DFT results

Within DFT-PBEsol, NiPtGe (#129) is found to have a N(E) within ~0.4 eV of EF of 0.233 states/eV per atom.